Calculated properties

- Fe1 Li2 N6 Os1 (No. 148), at a pressure of 4 GPa: DFT-PBE electronic DOS in a window of about ±0.2 eV centered on the Fermi energy 0.560 states/eV per atom, highest spin moment of any atom 1.056 μ_B, spin polarisation of the electronic states near the Fermi level 26.78 %
- O5 V2 (No. 139): DFT-PBE electronic DOS in a window of about ±0.2 eV centered on the Fermi energy 0.308 states/eV per atom
- Y3ScCu4 (Im-3m), +3% biaxial strain in the (001) plane, other dimensions held: DFT-r2SCAN electronic DOS in a window of about ±0.2 eV centered on the Fermi energy 0.624 states/eV per atom, strain energy 18.41 meV atom⁻¹, avg. in-plane stress (+ = tension) 4.735 GPa
- ordered In0.75Ga0.25Te (No. 156), same cell size and shape as In3GaSe4: DFT (LDA) electronic DOS in a window of about ±0.2 eV centered on the Fermi energy 0.047 states/eV per atom
- Si4 Ti3 W1 (No. 25): DFT (LDA) electronic DOS in a window of about ±0.2 eV centered on the Fermi energy 0.530 states/eV per atom
- HfNbCN (R3m): LAK electronic DOS in a window of about ±0.2 eV centered on the Fermi energy 0.308 states/eV per atom, Fermi velocity averaged over the Fermi surface 7.132 10⁵ m/s
- Co1 Cu1 Zr2 (No. 6), uniaxially strained by -1.5% along [001]: DFT-r2SCAN electronic DOS in a window of about ±0.2 eV centered on the Fermi energy 0.770 states/eV per atom, Fermi velocity averaged over the Fermi surface 2.511 10⁵ m/s
- C3 Hf1 Ta2 (No. 164), (0001) biaxial strain, ε = -1.2%: DFT-r2SCAN electronic DOS in a window of about ±0.2 eV centered on the Fermi energy 0.262 states/eV per atom
- As1 Ga4 N3 (No. 156), uniaxially strained by -1.5% along [1-100]: optB88-vdW electronic DOS in a window of about ±0.2 eV centered on the Fermi energy 0.128 states/eV per atom
- Mn1 O6 Pb2 Ti1 (No. 123): DFT-PBE electronic DOS in a window of about ±0.2 eV centered on the Fermi energy 0.146 states/eV per atom, spin polarisation of the electronic states near the Fermi level 93.23 %, highest spin moment of any atom 2.698 μ_B
- Ba2 Co1 Ni1 Se4 (No. 99), same cell size and shape as Ba2CoNiS4: DFT-PBE electronic DOS in a window of about ±0.2 eV centered on the Fermi energy 0.555 states/eV per atom
- Ir3 Pa1 (No. 221), (001) biaxial strain, ε = +2.4%: DFT-r2SCAN electronic DOS in a window of about ±0.2 eV centered on the Fermi energy 0.469 states/eV per atom, Fermi velocity averaged over the Fermi surface 6.275 10⁵ m/s, strain energy 25.71 meV atom⁻¹, avg. in-plane stress (+ = tension) 9.846 GPa